Computed values

1. amorphous HfO2 with 6.7 F/nm², ligand transfer F* + SiCl4 → Cl* + SiFCl3, which hands Cl to a top Hf atom (originally bonded to 5 F and 1 O), surface area of 1.19 nm² per cell: rev-vdW-DF2//r²SCAN+rVV10 (remark: not checked against measurements; one patch of a glass that a learned potential made; the surface is metastable, as it has a lower form) adsorption energy of the reactant in the initial state, negative when bound -0.49 eV, ΔE_rxn (separated reactants → separated products) -0.22 eV, energy change from the separated reactants to the products as adsorbed, desorption not included -0.38 eV, desorption energy of the volatile product 0.16 eV
2. a regular Al-O bond near the interface of amorphous Al2O3 on amorphous InGaZnO4, 0.3 Å into the amorphous InGaZnO4 from interface 1, total charge 0, reaction: among the atoms of Al-O + HF, a step that breaks In-O, In-O, In-O, In-O, In-O, O-Al and O-H and forms In-F, In-O, In-O, In-O, In-O, O-Al and O-H: HISS (remark: one path at one site in one model; may include a change elsewhere in the stack; not checked against measurements) ΔE_rxn 0.17 eV
3. adlayer of CH2CHCH2 on silicon-terminated RhSi (011) of MnP prototype (lattice constants b < a < c), in-plane cell area 1.58 nm²: RPBE//rev-vdW-DF2 (remark: not checked against measurements) mean reaction energy per adsorbate for forming the adlayer from CH4(g) and H2(g), at 6.3 nm⁻² 3.84 eV, mean reaction energy per adsorbate for forming the adlayer from CH4(g) and H2(g), at 7.6 nm⁻² 4.28 eV
4. bare Ir(111), Ru atom (bonded to H and 10 C) of intact adsorbed Ru(EtCp)2, coverage 0.98 per nm²: r²SCAN ΔSCF on r²SCAN+rVV10 geometries (remark: its lab check passed, but had no case like this; partly dissociated, with a bond stretched by over 18%; its calibration, in a metal, may not carry over; at best metastable, as a reacted form is lower; less sure for a transition metal in a compound) Ru 3d5/2 binding energy (referenced to the Fermi level, calibrated to one measured line) 280.91 eV
5. the reaction Co(cyclo[CCHCHCHCH])(CO)2* → Co(CO)2* + cyclo[CCHCHCHCH]* on Co/Si-terminated CoSi(100): harmonic transition-state theory on optB88-vdW//rev-vdW-DF2 (remark: the same calculation in rev-vdW-DF2 missed its lab check on barriers; the barrier may be far too high, as the path may not begin at the reactant's lowest pose; only an estimate, as no saddle converged) decadic logarithm of the forward rate coefficient in s⁻¹ at 200 °C 5.8, decadic logarithm of the forward rate coefficient in s⁻¹ at 300 °C 7.3, decadic logarithm of the forward rate coefficient in s⁻¹ at 400 °C 8.3, log10 of the site-normalized backward rate constant in s⁻¹ at unit coverages, 300 °C 8.0
6. CFCCHC(CF2)O(a) → CF2CCHCCF(a) + O(a) on the Al-terminated (001) face of θ-CuAl2: rev-vdW-DF2 (remark: not checked against measurements) reaction energy for separately adsorbed reactants and products -1.12 eV
7. InGaZnO4 quenched into the amorphous state at 3 K ps⁻¹, In atom (bonded to 4 O; 3.42 Å from the defect) at interstitial H (charge -1; as H on metal; nearest metals Ga at 1.6 Å, Zn at 2.0 Å, Ga at 2.7 Å, Ga at 2.8 Å and Zn at 3.0 Å): LAK on r²SCAN geometries (remark: such values missed their lab check, which had only other elements; a learned potential made the glass; usually not the lowest form at this charge) ¹¹⁵In nuclear quadrupole coupling constant (C_Q) -258 MHz
8. F-loss channel forming GeH2Cl⁻ in DEA to gaseous GeH2FCl: B2GP-PLYP-D3(BJ)//ωB97X-D3(BJ) (remark: not checked against measurements) thermodynamic threshold energy at 0 K 3.14 eV
9. corundum (Al2O3), Si_Al-C_O, charge -3, C1 symmetry, local vibrational mode: the highest of 2, shared by the defect's C and Si: r2SCAN (remark: its lab check passed, but had no case like this) change in harmonic wavenumber when the defect's silicon-28 atom is replaced by silicon-30 -6.8 1/cm, ¹²C→¹³C isotope shift of the harmonic frequency for the defect's C atom -33.4 1/cm
10. gas-phase reaction SeMe2 + NH3 → SeMe(NH2) + CH4: ωB97M-V (remark: the program warned about an electronic state) magnitude of the imaginary frequency at the transition state 988 1/cm, N-H distance of the breaking bond at the TS 1.105 angstrom, Se-C distance of the breaking bond at the TS 2.895 angstrom, transition-state C-H bond length (bond being formed) 1.648 angstrom, transition-state Se-N bond length (bond being formed) 2.128 angstrom
11. the aqueous reaction HCl + Si(NH2)3(N(SiH3)2) → SiCl(NH2)3 + SiH3(NHSiH3), undissociated molecules at 1 mol/L in pure water, no explicit solvent: ωB97M-V/C-PCM//B3LYP-D4 (remark: checked against only a few measurements) Gibbs free energy of reaction at 25 °C -42.6 kJ mol⁻¹
12. silicon-germanium bond oxidation by an aqueous etchant of H2O2 plus HF in the SiH2(GeH3)-GeH3 cluster used to model SiGe, 3 extra explicit H2O, preassociated etchant at 1 mol/L, concerted oxidation: B3LYP-D4/C-PCM (remark: this method missed its lab check; ωB97M-V's barriers for Ge and SiGe are far above those from measured etch rates) ΔG(lower → upper point) at T = 25 °C using the barrier-determining pair from ωB97M-V 119.4 kJ mol⁻¹
13. neutral Co atom interacting with a neutral Tl atom in vacuum, lowest electronic state found, unrestricted calculation: scalar-relativistic MP2 (remark: less sure, as one determinant describes the pair poorly; unlike r2SCAN's) N_α − N_β at R = 1.4 Å 2
14. gas-phase reaction Ta(OH)3 → Ta(OH)2 + OH: ωB97M(2)//PBE0-D3(BJ) (remark: not checked against measurements; a ground state's spin is unsure) reaction enthalpy for bond cleavage at 298 K 520.1 kJ mol⁻¹
15. aqueous-phase Si–O bond scission by HF + H3O⁺ in the SiO2 model cluster Si(OSiH3)F2-OSiH3, with 3 extra water molecules treated explicitly, 1 mol L⁻¹ preassembled etchant, via an associative pathway: ωB97M-V/SMD//B3LYP-D4 (remark: this method missed its lab check) Gibbs free energy of activation ΔG‡ at 25 °C for the greatest climb from the reactants or any previously reached minimum 47.5 kJ mol⁻¹, base-10 logarithm of the per-bond Eyring rate in s⁻¹ at 25 °C and a pre-associated etchant concentration of 1 mol L⁻¹ 4.5
16. Si(100)-(2×1), with one H on each dimer atom, etch step (*O)(*Si)(*SiH)SiH + H2O2(g) → (*O)(*SiH)SiH(OH) + *Si(OH) (H2O2 breaking the Si-Si back bond; O inserted in one of its back bonds), 1.18 nm² cell: rev-vdW-DF2//r²SCAN+rVV10 (remark: not checked against measurements) reaction energy referenced to the separated reactants -4.72 eV
17. A-type La2O3, Si_O center, 2d site (4 La, 3 O neighbours, ⟨d⟩ = 2.60 Å): DD-RSH-CAM shortest Si–O separation, defect charge +6 1.61 angstrom, distance of the Si atom from the lattice site, charge +6 0.79 angstrom, shortest Si–O separation, defect charge +5 1.61 angstrom, distance of the Si atom from the lattice site, charge +5 0.80 angstrom, shortest Si–O separation, defect charge +4 1.68 angstrom, distance of the Si atom from the lattice site, charge +4 0.78 angstrom
18. wurtzite Al0.67Sc0.33N with 16.7% Ga on the cation sublattice, (0001)-oriented film at -3% epitaxial strain, biaxial, one Al24Sc16Ga8N48 special quasirandom structure, uniform switching through the hexagonal layered (h-BN-type) phase: PBEsol (remark: not checked against measurements) polarization switching barrier 455.6 meV per formula unit, energy of the polarization-reversed state with respect to the starting state, for a fixed dopant arrangement 1.1 meV per formula unit
19. wurtzite ZnO with Li on 25% of the cation sites and Al on 25% of the cation sites, stress-free, one quasi-random Zn24Li12Al12O48 cell: r²SCAN+rVV10 V/N_cation 21.71 Å3, axial ratio c/a 1.594, mean wurtzite internal parameter u 0.3804
20. 4H-SiC(0001), with one H on each top Si atom, surface Si atom (bonded to 3 C, and to Mo of the adsorbate; level with the adsorbate-free surface's top heavy atom) beside the adsorbed product of the step Si-H* + MoO2Cl2 → Si-MoO2Cl* + HCl, coverage 1.02 per nm²: PBEsol ΔSCF on r²SCAN+rVV10 geometries (remark: its lab check passed, but had no case like this; the product may have lower forms) Si 2p3/2 XPS binding energy referred to the vacuum level of the surface before adsorption and calibrated to a single measured peak 105.34 eV, Si 2p3/2 BE shift from the substrate signal -0.24 eV
21. gaseous IrBr(CO), name: bromo(carbonyl)iridium: PBE0-D3(BJ)//ωB97X-D3(BJ) (remark: not checked against measurements) first vertical ionization energy 9.32 eV, adiabatic ionization potential 9.00 eV, VEA 3.04 eV, AEA 3.20 eV, VDE of the anion 3.30 eV
22. gas-phase dissociative ionization e⁻ + Me2CO → CH3CO⁺ + CH3 + 2 e⁻, parent molecule: acetone: PBE0-D3(BJ)//ωB97X-D3(BJ) thermodynamic threshold energy at 0 K 10.57 eV
23. thermal ALD of CoSi2 on Si-terminated CoSi2(111) from Co(iPr-amd)2, then SiH3CH3, doses: 10 Pa for 2 s then 100 Pa for 10 s, with 5 s purges, iPr-amd: N,N'-diisopropylacetamidinate: a mean-field microkinetic model on rev-vdW-DF2 (worse than guessing on published processes) (remark: this model missed its lab check; growth from the precursor alone may be false; the precursor already loosens a ligand as it lands; the model has no sink for the precursor's carbon, so any that stays limits growth; saturation is unsure, as dense layers rebuild the surface; self-limited growth, with solid C favoured; the amount may depend on the film's assumed reach; growth that counts as self-limited may still rise with the dose) net growth per cycle of cobalt at a deposition temperature of 400 °C 13 atoms/nm², net growth per cycle of silicon at a deposition temperature of 400 °C 26 atoms/nm²
24. Si0.5Ge0.5(100)-(2×1) surface with one H on each dimer atom, after Cl has replaced 1.6 H per nm², surface area of 1.23 nm² per cell: r²SCAN+rVV10 (remark: from a provisional projection; one random arrangement of the alloy) arithmetic mean of the Cl-Si ICOHP over added Cl atoms bonded to 1 Si -6.98 eV, ICOBI-derived mean bond order of Cl–Si bonds formed by added Cl having 1 Si in the first coordination shell 0.88
25. reaction HBr* + O* → OH* + Br* on Mo/N-terminated β-Mo2N(001): RPBE//rev-vdW-DF2 (remark: no saddle, as the path falls straight to the products) maximum energy along the proposed reaction path, relative to the separately adsorbed reactants 0.05 eV
26. C* on Mo(110) with 6.2 pre-adsorbed O* per nm², in-plane cell area 1.12 nm²: r²SCAN+rVV10//rev-vdW-DF2 (remark: the same calculation in rev-vdW-DF2 missed its lab check on clean surfaces; the layer rearranges into a higher form than its reference, and a lower one may exist) formation energy referenced to gas-phase CH4 and H2 0.99 eV, weakening of adsorption relative to the clean surface (positive if weaker) 0.05 eV
27. defect complex of an oxygen vacancy and an added nitrogen atom near the a-SiO2/a-InGaZnO4 heterointerface (model 2), depth in a-InGaZnO4 = 6.6 Å, relative to interface 1: HSE06 (remark: one site in one model; a metastable level; the glass itself may hold the carrier; a nearby site is lower; a lower state of another sort isn't counted; includes a wider rearrangement of the stack; this method missed its lab check) +2/+1 CTL referenced to the VBM of amorphous InGaZnO4 1.64 eV
28. amorphous In-Ga-Zn oxide (In:Ga:Zn = 10:1:1), O atom (bonded to 2 In, 1 Ga and 1 Zn; 2.84 Å from the defect) at an O vacancy holding two H (charge 0; as two H on metals; the missing O was bonded to 2 In, 1 Ga and 1 Zn; nearest metals Ga at 2.2 Å, Zn at 2.2 Å, In at 2.2 Å, In at 2.3 Å and In at 3.6 Å): LAK on r²SCAN geometries (remark: such values missed their lab check; a learned potential made the glass) ¹⁷O quadrupolar coupling constant C_Q 2.77 MHz
29. amorphous SiO2 surface bearing 4.1 OH groups per nm², reaction [CH3O3S]* + Mo(CO)6 → [CH3O3S]Mo(CO)5* + CO at a full inhibitor layer of methanesulfonic acid (bound by MeSO3H + OH* → CH3SO3* + H2O; 3.4 per nm²), A = 1.45 nm² per cell: HSE06-D3(BJ)//r²SCAN+rVV10 (remark: not checked against measurements; one patch of a glass that a learned potential made; the slab has a lower form) transition-state energy relative to the separated reactants 0.87 eV, activation barrier from the adsorbed state 1.55 eV, reaction energy with the products still adsorbed, referenced to the separated reactants 0.41 eV, ΔE_rxn (separated reactants → separated products) 0.63 eV
30. cubic diamond (C), K_C center: r²SCAN with HSE06 band edges (remark: a further charge may be stable) maximum stable charge state, q_max 1 e, lowest stable charge state q -2 e
31. reaction Ru(cyclo[C(CHCH3)CHCHCHCH])(EtCp)* → Ru(EtCp)* + cyclo[C(CHCH3)CHCHCHCH]* on Al-terminated RuAl(100): rev-vdW-DF2 length of the breaking Ru-C bond in the transition state 3.07 angstrom, abs(ν_imag) at the TS, rigid slab 12 1/cm, net atomic Bader charges summed over the adsorbate in the transition state -2.77 e, ZPE difference between transition state and initial state -0.01 eV
32. CH3NHCCH on Al/Co-terminated CoAl(110): optB88-vdW//rev-vdW-DF2 (remark: the same calculation in rev-vdW-DF2 missed its lab check on binding energies) harmonic Gibbs free energy of adsorption at 10 Pa and 200 °C -1.79 eV, harmonic Gibbs free energy of adsorption at 10 Pa and 300 °C -1.51 eV, harmonic Gibbs free energy of adsorption at 10 Pa and 400 °C -1.24 eV